Calculated properties

Calculations on Ag5Al (P-62m) with r2SCAN yield a volume of 16.8 Å³/atom.